Computed values

film of AlTi4N3 (0001) on LaCuOSe (101) by r2SCAN+rVV10 with HSE06 band edges (remark: this method failed a lab check: a barrier's change between two metals on one substrate) -> n-SBH 0.727 eV, p-SBH 1.90 eV